Calculated properties

According to r²SCAN, the MgNi₂O₄(110) surface (I4₁/a, no. 88) (a half layer of Mg termination above O) has a mean surface energy of 1.24 J/m², an empty surface states below conduction bottom of 0.12 eV and a mean tensile surface stress averaged over directions of 2.3 N/m.
At the r²SCAN level, the Fe₂Pd₃Au(100) surface (P4/mmm, no. 123) (a half layer of Pd termination above Fe₂Au) shows a work function of 4.34 eV.
At the HSE level, Hf migration by the vacancy mechanism in Sc2O3 (Ia-3) (bixbyite, on Sc's site, paired with a vacancy of Sc, charge -2) shows a migration barrier (in all three dimensions) of 3.28 eV and a top of the highest hop in which the guest moves of 3.29 eV.
According to DD-RSH-CAM, an In self-interstitial (Inᵢ) in In₆WO₁₂ (R3̄, no. 148) (remark: further charges may be stable) has an emission width at 300 K (hole capture at charge +2) of 0.71 eV.
At the r2SCAN+rVV10 level, the Cs₂Li₃I₅(010) surface (C2/m, no. 12) (Cs₂Li₃I₅ termination above Cs₂Li₃I₅) shows an outer atoms move out from slab middle (Cs) of 0.04 Å.
According to HSE, a random solid solution of SrZr₀.₂₅Sn₀.₇₅O₃ (Pnma, no. 62) has a calculated band gap of 4.40 eV.
According to r²SCAN, the (100) surface of Ta2C (Pnnm) (ending in half a plane of C over 2 Ta) has a tensile surface stress averaged over directions of 2.7 N/m.
According to r²SCAN, In on Ga's site next to Te on As's site in zinc-blende GaAs (F-43m) has a lowest energy found relative to the nearest pair (charge +1, 4.7 Å apart) of -0.01 eV.
According to r2SCAN+rVV10 with HSE06 band edges, an In-for-Cd substitution (In_Cd) in Ag₂CdGeTe₂Se₂ (C2, no. 5) (at the allowed chemical potentials that minimize its formation energy) has a formation energy with Fermi level in mid gap of 0.30 eV.
At the r²SCAN level, the tetragonal Ruddlesden-Popper Sr₃Hf₂O₇(001) surface (O termination above Sr, from the bulk band edges) shows an ionization energy of 4.62 eV.
At the r²SCAN level, a dilute Au dopant in Ta₃B₂ (P4/mbm, no. 127) (remark: it replaces Ta) shows a heat of solution at saturation of 1.87 eV and a change of volume of -0.4 Å³ per solute atom.
According to PBE0, S on O's site next to S on O's site in monoclinic HfO2 (P21/c) (remark: the host may rearrange around S_O–S_O(+8); S_O–S_O(+8) may not be converged; S_O–S_O(+6) may not be converged; the host may rearrange around S_O–S_O(+6); a level of S_O–S_O may be missing) has a transition level above valence band (+8/+6) of 1.08 eV.
At the r2SCAN+rVV10 with HSE06 band edges level, an O vacancy defect (Vac_O) in Ta₂W₂O₁₁ (R3̄m, no. 166) (Wyckoff position 18h (0.16, 0.84, 0.08), at the chemical potential limit most favourable to the defect) (remark: further charges may be stable) shows a formation energy with Fermi level in mid gap of 0.86 eV.
At the r2SCAN with HSE06 band edges level, an Y-for-Ba substitution (Y_Ba) in BaWO₄ (P2₁/c, no. 14) (Wyckoff position 4e at (0.5, 0.56, 0.85)) (remark: further charges may be stable) shows a zero phonon line (hole capture at charge 0) of 4.07 eV, a relaxation energy (hole capture at charge 0) of 1.05 eV, a mean phonon energy (hole capture at charge 0) of 76 meV, a lower bound on the Huang Rhys factor (hole capture at charge 0) of 13.8, a classical barrier to nonradiative capture (hole capture at charge 0) of 2.16 eV and an emission peak if radiative (hole capture at charge 0) of 3.02 eV.
At the r²SCAN level, the ReFeP(001) surface (Pnma, no. 62) (Re termination above P) shows a tensile surface stress averaged over directions of 2.2 N/m.
According to r2SCAN+rVV10 with HSE06 band edges, Zr on Sc's site in BaAgScSe3 (P21/m) (in the growth that favours it most) has a formation energy with Fermi level at valence band top (charge +1) of -0.28 eV, a formation energy with Fermi level at valence band top (charge 0) of 0.93 eV and a formation energy with Fermi level at valence band top (charge -1) of 3.02 eV.
At the HSE level, an O self-interstitial (Oᵢ) in Ba₂GeO₄ (P2₁/c, no. 14) (remark: further charges may be stable) shows a transition level above valence band (+2/+1) of 0.96 eV, a transition level below conduction band (+2/+1) of 4.86 eV, a transition level above valence band (+1/0) of 1.02 eV, a transition level below conduction band (+1/0) of 4.81 eV, a transition level above valence band (0/-2) of 2.62 eV and a transition level below conduction band (0/-2) of 3.21 eV.
At the r²SCAN level, the Ca₃Ti₂O₇(100) surface (I4/mmm, no. 139) (Ca₃Ti₂O₇ termination above Ca₃Ti₂O₇) shows an outer atoms move out from slab middle (Ti) of -0.10 Å.
At the r²SCAN level, the (101) surface of tetragonal SrTiO3 (I4/mcm) (ending in half a plane of SrO3 over Ti, SrO3 and Ti) shows an outer atoms move out from slab middle (Sr) of 0.07 Å.
According to r²SCAN, the CaPd₅P₂(001) surface (Immm, no. 71) (2 Pd termination above 2 P) has a work function of 4.66 eV.
According to HSE, the Ba₆Mg₇F₂₆(123) surface (Immm, no. 71) (a half layer of F termination above F, 2 F, F, a half layer of F and MgF₅, from the bulk band edges) has an electron affinity of 0.33 eV.
According to r2SCAN+rVV10, the Ba₅Se₄S(001) surface (Immm, no. 71) (a half layer of BaS termination above BaSe) has a surface energy of 0.67 J/m2.
According to r2SCAN with HSE06 band edges, Si on Sb's site in Sr3Al3Ge2SbO14 (P321) (remark: further charges may be stable) has an emission width at 300 K (electron capture at charge 0) of 0.79 eV.
According to r2SCAN with HSE06 band edges, Er on Cu's site in Cu2ScGaO4 (P-3m1) (in the growth that favours it most) (remark: further charges may be stable) has a formation energy with Fermi level at valence band top (charge +2) of 1.68 eV, a formation energy with Fermi level at valence band top (charge +1) of 3.97 eV and a formation energy with Fermi level at valence band top (charge 0) of 6.44 eV.